First-principles data

- FeNiSi4 [R-3m]: PET-OMat-S (machine-learned potential) (remark: without LO-TO splitting) top optical phonon 351 cm-1
- ZrCoH3 (zirconium cobalt hydride) [No. 63], (100)-oriented surface, 3.5 Å thick film: LDA net moment 0.23 μB/atom